DFT results

Compound; Symmetry; Case; Functional; Remark; Result
quartz (SiO2); P3221; S incorporated on the O sublattice complexed with an O self-interstitial, charge state -1, total spin 1/2, approximate point group C1; PBEsol on HSE06 geometries; this charge is never the stable one; "combined contribution of all oxygen atoms to the net spin magnetisation 0.31 electrons; combined contribution of all sulfur atoms to the net spin magnetisation 0.69 electrons; combined contribution of all silicon atoms to the net spin magnetisation 0.00 electrons"
reaction NiCp(NO)* → Ni(cyclo[CCHCHCHCH])(NO)* + H* on Ni/Si-terminated NiSi(111) precovered with 5.2 CH3 per nm²; -; A = 1.16 nm²; harmonic transition-state theory on rev-vdW-DF2; "this method missed its lab check on clean surfaces' barriers; the layer rearranges into a higher form than its reference, and a lower one may exist; an adsorbed state may be short-lived; the barrier may be too high, as the path starts above the reactants' lowest state; may be too fast, as any rise to the separated fragments isn't counted"; "decadic logarithm of the forward rate coefficient in s⁻¹ at 200 °C -5.5; decadic logarithm of the forward rate coefficient in s⁻¹ at 300 °C -2.3; decadic logarithm of the forward rate coefficient in s⁻¹ at 400 °C 0.0"